r2SCAN predicts that triclinic potassium peroxydisulfate (P1̄, #2) has a r2SCAN gap without the coupling of 4.63 eV.
r2SCAN predicts that monoclinic SrGe₃Se₄ (Pm, #6) has a r2SCAN gap without the coupling of 0.69 eV.